According to r²SCAN, tetragonal Ca2Au7Zn [P-4m2, tetragonal] has a states at Fermi level with spin-orbit coupling of 0.40 per eV per atom. At the r²SCAN level, orthorhombic VGaAl [Cmmm, orthorhombic] shows a reflectance (450 nm) of 52 %, a reflectance (550 nm) of 50 %, a reflectance (633 nm) of 51 % and a reflectance (650 nm) of 51 %. According to r²SCAN, La3Pd2Sn4 [C2/m] has an elastic constant (C11) of 100 GPa, an elastic constant (C12) of 72.3 GPa, an elastic constant (C13) of 40.6 GPa, an elastic constant (C22) of 127 GPa, an elastic constant (C23) of 39.7 GPa and an elastic constant (C33) of 138 GPa. According to r2SCAN+U, V2O3 [P1] has an elastic constant (C11) of 289 GPa, an elastic constant (C12) of 145 GPa, an elastic constant (C13) of 99.2 GPa, an elastic constant (C22) of 365 GPa, an elastic constant (C23) of 141 GPa and an elastic constant (C33) of 175 GPa. According to r²SCAN, Sc6RhAg [I4/mmm] has a largest spin moment within a sphere of 0.71 μB. According to r2SCAN shifted to the HSE06 gap, orthorhombic LiLa4AlO8 [Cmmm, orthorhombic] has a refractive index at long wavelengths of 2.06, an electronic permittivity of 4.25, a refractive index at 589 nm of 2.10, a birefringence at long wavelengths of 0.076, a birefringence at 589 nm of 0.079 and a Abbe number of 39. At the r²SCAN level, orthorhombic Cr2CoB2 [Cmmm, orthorhombic] shows an interband ε2 (0.5 eV) of 34, an interband ε2 (0.75 eV) of 35, an interband ε2 (1 eV) of 36, an interband ε2 (1.25 eV) of 31, an interband ε2 (1.5 eV) of 26 and an interband ε2 (2 eV) of 24. At the r²SCAN level, TaAuAl [I4mm] shows a mean Bader charge (Ta) of 0.31 e, a mean Bader charge (Au) of -1.48 e and a mean Bader charge (Al) of 1.17 e. According to r²SCAN, monoclinic CaMg3Au [P21/m, monoclinic] (remark: elastically unstable) has an elastic constant (C46) of 6.3 GPa. At the r²SCAN level, trigonal Ba3Pt2ScO9 [P-3m1, trigonal] shows a magnetisation of 0.058 T and a spin polarisation at Fermi level of -89 %. According to r2SCAN+rVV10, tetragonal ZnInAlTe4 [I-4, tetragonal] has an elastic constant (C11) of 52.0 GPa, an elastic constant (C12) of 30.3 GPa, an elastic constant (C13) of 24.7 GPa, an elastic constant (C33) of 50.2 GPa, an elastic constant (C44) of 25.1 GPa and an elastic constant (C66) of 31.1 GPa. At the r2SCAN+rVV10 level, orthorhombic CsBiZnTe3 [Cmcm, orthorhombic] shows an electrons per atom (filled shells, Cs 5p) of 6.0, a band centre from the valence band top (filled shells, Cs 5p) of -8.40 eV, an electrons per atom (filled shells, Bi 6s) of 2.0, a band centre from the valence band top (filled shells, Bi 6s) of -10.50 eV, an electrons per atom (filled shells, Bi 6p) of 2.5 and an electrons per atom (filled shells, Zn 3d) of 10.